Computed values

Task: estimate the DFT (PBE) result for cubic calcium zirconium oxide (Pm-3m) (remark: doubtful).
Answer: harmonic mean of the directional hole effective masses 1.304 m_0